an O vacancy with 2 Al in place of 2 Hf beside it near the interface of amorphous HfO2 on amorphous InGaZnO4, 5.7 Å into the amorphous HfO2 from interface 1 by r2SCAN (remark: one site in one model; a metastable level in HSE06; the glass itself may hold the carrier; the defect moves or rebonds away from this site; includes a wider rearrangement of the stack; the same calculation in HSE06 missed its lab check) → (+2/+1) charge transition level above the VBM of amorphous InGaZnO4 1.06 eV
α-cristobalite SiO2(101) surface with 4.9 single silanol groups/nm², reaction O-AlMe2* + Me2NNH2 → O-AlMe(NHNMe2)* + CH4 (co-reactant's ligand exchange; following O-H* + AlMe3 → O-AlMe2* + CH4; the grafted Al is bonded to one O and one OH of the surface), cell area 1.63 nm² by r2SCAN+rVV10 → saddle-point distance R(Al···N) of the bond formed in the reaction 1.97 angstrom, saddle-point distance R(H···O) of the bond formed in the reaction 1.57 angstrom, saddle-point distance R(H···C) of the bond formed in the reaction 1.30 angstrom, TS bond length of the scissile N-H bond 1.07 angstrom, TS bond length of the scissile O-H bond 1.36 angstrom, TS bond length of the scissile Al-C bond 2.10 angstrom
bare wurtzite ZnO(10-10) surface, Mo atom (bonded to 6 F, and to O of the surface) of intact adsorbed MoF6, surface concentration Γ = 0.75 nm⁻² by HSE06 ΔSCF on r2SCAN+rVV10 geometries (remark: its lab check passed, but had no case like this; its calibration, in a metal, may not carry over; at best metastable, as a reacted form is lower; a bond of the surface opens; less sure, as electrons probably drifted into a level that the hole pulls down; functionals disagree widely; less sure for a transition metal in a compound) → binding energy E_b of the molybdenum 3d5/2 level with respect to the vacuum level of the surface without adsorbates (calibrated to one measured line) 240.34 eV
the gas-phase dissociation NbCl5(NCMe)⁺ → NbCl5 + MeCN⁺, NCMe: acetonitrile by ωB97M-V//ωB97X-D3(BJ) (remark: not checked against measurements) → energy change on dissociation at 0 K 3.28 eV
adsorbate-free Cu (111) facet, surface Cu atom (bonded to 9 Cu, and to Al of the adsorbate; level with the adsorbate-free surface's top heavy atom) beside intact adsorbed AlH3(NMe3), surface concentration Γ = 1.14 nm⁻² by r2SCAN on r2SCAN+rVV10 geometries (remark: at best metastable, as a reacted form is lower) → Bader charge on Cu in the ground state -0.11 e, Bader charge of Cu with the core hole (hole charge included) 0.38 e
4H-SiC in P63mc, C on Si's site next to F on C's site, 4H polytype, charge 0, spin 1/2, on the hexagonal site of Si and the quasi-cubic site of C, about Cs symmetry, nucleus: Si with 4 C at 1.88 to 1.90 Å, 2.64 Å from the atom with the most spin, mean of 2 alike by DD-PBE0 on HSE06 geometries (remark: the isotropic part lacks core polarization) → Si-29 contact hyperfine constant -59.4 MHz, silicon-29 dipolar hyperfine coupling constant (A∥ − A_iso)/2 -3.28 MHz
SiH2Cl adsorbed on Ru/Si-terminated CsCl-type RuSi(110) precovered with 7.2 Cl per nm², 0.97 nm² cell by rev-vdW-DF2 (remark: this method missed its lab check on clean surfaces) → E_f [SiH4(g)/HCl(g)/H2(g) reference] -1.59 eV, coverage-induced change in adsorption energy from the clean surface (positive if weaker) 0.64 eV
amorphous oxide with a metal composition of In:Ga:Zn = 1:4:1, Zn atom (bonded to 4 O; 3.30 Å from the defect) at an O vacancy (charge 0; the missing O was bonded to 1 In and 2 Ga; nearest metals Ga at 1.3 Å, In at 1.9 Å, Ga at 2.0 Å, Zn at 3.3 Å and Ga at 3.4 Å) by HSE06 on r2SCAN geometries (remark: such values missed their lab check; a learned potential made the glass) → ⁶⁷Zn C_Q -26.5 MHz